## CsKIn2I4 (space group P2/m), neutral In vacancy (site 2 of 2), 32-atom cell
r²SCAN+rVV10 results
total spin magnetic moment of the cell: 1 Bohr magnetons
largest atomic spin magnetic moment: 0.175 Bohr magnetons

## Mo2 Te8 V1 W1 (space group P6̄m2, No. 187)
PBEsol+DMFT results
largest long-lived d-shell local moment in the paramagnetic state: 0.788 Bohr magnetons
largest instantaneous d-shell moment m_inst: 2.011 Bohr magnetons

## Na2 Se4 Si1 Zn1 (space group I4̄, No. 82), (1 0 0) slab, film 6.7 angstroms in thickness
LDA results
remark: doubtful: it includes the strain energy of another functional's geometry
surface energy σ: 0.38 J m-2

## NbRu3 (space group P63/mmc), (0001) surface, 8.7 Å film
HSEsol results
density of states within about 0.2 eV of the Fermi energy: 0.728 states/eV per atom

## Au1 Br3 Rb4 (space group Cmmm, No. 65), neutral vacancy on the Br sublattice (V_Br) (site 1 of 2), 32-atom simulation cell
HSE06 results
calculated maximum gap around the Fermi energy: 2.772 eV
calculated energy gap between occupied and unoccupied states: 0.315 eV
total spin magnetic moment of the cell: 1 Bohr magnetons
largest atomic spin magnetic moment: 0.023 Bohr magnetons

## Ag3 Pd4 Te1 (space group I4/mmm, No. 139), neutral Ag on the Te site (Ag_Te), 32-atom simulation cell, with respect to the elemental phases
PET-OMat-S (machine-learned potential) results
formation energy E_f: 0.51 eV

## As11 Co6 La6 Ni6 P1 (space group C222, No. 21)
PBEsol results
density of states within about 0.4 eV of the Fermi energy: 0.607 states/eV per atom

## Au1 Ba2 (space group I4/mmm, No. 139), La on the Ba site (La_Ba), substitution level 1/18
SOGGA results
density of states within about 0.4 eV of the Fermi energy: 0.950 states/eV per atom